Calculated properties

* strontium molybdate (space group I4₁/amd, tetragonal): GGA-PBEsol formation enthalpy -2.61 eV atom⁻¹; vs experimental value: SrMoO4 (I41/a): formation enthalpy -1561.1 kJ/mol (298 K)
* Ag₃LiNa₂C₆ (space group R32, rhombohedral): BEEF-vdW formation enthalpy 0.28 eV atom⁻¹
* titanium monoselenide (space group P6₃/mmc, hexagonal): MACE-MPA-0 (machine-learned potential) formation enthalpy -1.09 eV atom⁻¹; vs experimental value: TiSe (phase not stated): formation enthalpy -222 kJ/mol (298.15 K, provisional value, uncertainty 42 kJ/mol, phase homogeneity range uncertain, calorimetry)
* HfNiSi3 (space group P2/m): AM05 (remark: doubtful: it includes the strain energy of another functional's geometry) formation enthalpy -0.65 eV atom⁻¹
* CdSn₃O₄ (space group Amm2, orthorhombic): rVV10 formation enthalpy -1.30 eV atom⁻¹
* Na8AgAuBr6 (space group Immm): PET-OMAD-S (machine-learned potential) formation enthalpy -1.16 eV atom⁻¹
* Ga₅RhU (space group P4/mmm, tetragonal): HSE06 hybrid DFT formation enthalpy -0.55 eV atom⁻¹
* YSe₅ (space group Cmcm, orthorhombic): r2SCAN+D3(BJ) formation enthalpy -0.76 eV atom⁻¹
* InCuIrHf (space group F4̄3m, cubic): r2SCAN meta-GGA formation enthalpy -0.51 eV atom⁻¹
* NiFe₇ (space group Cmmm, orthorhombic): GGA-PBEsol formation enthalpy 0.01 eV atom⁻¹
* Ta₂Sc₃N₅O₂ (space group I4/mmm, tetragonal): GGA-PBEsol formation enthalpy -1.67 eV atom⁻¹
* Ga₃In₂N₂Sb₃ (space group R3m, rhombohedral): GAM (remark: doubtful: it includes the strain energy of another functional's geometry) formation enthalpy 0.36 eV atom⁻¹